DFT results

Task: estimate the HSE06 on r2SCAN geometries result for a Ga atom (bonded to 4 O at 1.81 to 1.91 Å) in low-density amorphous InGaZnO4 (4.75 g/cm³) (defect-free, melt-quenched sample 3) (remark: such values missed their lab check; a learned potential made the glass).
Answer: quadrupole coupling C_Q of ⁷¹Ga 24.8 MHz